First-principles data

Q: What does DFT-HSE06 give for the (110) surface of Sc5MnCu4 [P4/mmm] (9.0 Å film)?
A: The magnetic moment is 0.2 μB per atom.

Task: estimate the DFT-PBEsol result for a trirutile nickel antimonate(100) slab (9.3 Å thick layer).
Answer: electron affinity 6.5 eV

Q: What does DFT-r2SCAN give for Rh$_{6}$Al$_{6}$Si$_{2}$Ge [R$\bar{3}$, no. 148]?
A: The density of states within about 0.4 eV of the Fermi level is 0.375 states/eV per atom and the energy of mixing from Rh2Al2Si and Rh2Al2Ge in the P-3m1 structure is 1.135 meV/atom.

Task: estimate the DFT-HSE06 result for the (001) surface of BiGaO3 [Pcca] (19.8 Å film).
Answer: surface energy 1.4 J/m²

Task: estimate the DFT (LDA) result for Fe$_{\mathrm{Mn}}$ in MnGaGe [P4/nmm, no. 129] (1 in every 8 substituted) (remark: doubtful: it includes the strain energy of another functional's geometry).
Answer: substitution energy -0.2 eV

Q: What does r2SCAN+rVV10 give for a La$_{3}$Ni$_{2}$Ge$_{2}$(010) slab [Immm, no. 71] (8.6 Å thick layer)?
A: The surface energy is 1.3 J/m².

Task: estimate the rVV10 result for a sheet of Pd$_{5}$BiSe$_{2}$ [I4/mmm, no. 139] (N = 2 layers) (remark: doubtful).
Answer: density of states within about 0.2 eV of the Fermi level 0.633 states/eV per atom

Task: estimate the DFT-PBEsol result for Se$_{\mathrm{O}}$ (6-fold site) in Cs$_{2}$CaCd$_{2}$O$_{4}$ [C2/m, no. 12] (1 in every 12 substituted).
Answer: substitution energy 1.7 eV